Calculations on an ordered alloy formed by replacing 1 out of every 8 Ti atoms with Fe in TiN in Fm-3m, no. 225 (neutral Ti7FeN8 cell of symmetry Fm-3m, in tension along [100], other stresses relaxed) with r²SCAN yield a shortest Fe-N distance (among the unstrained crystal's neighbours, at the highest stress) of 2.09 Å, a longest Fe-N distance (among the unstrained crystal's neighbours, at the highest stress) of 2.57 Å, a shortest Ti-N distance (among the unstrained crystal's neighbours, at the highest stress) of 2.05 Å and a longest Ti-N distance (among the unstrained crystal's neighbours, at the highest stress) of 2.43 Å.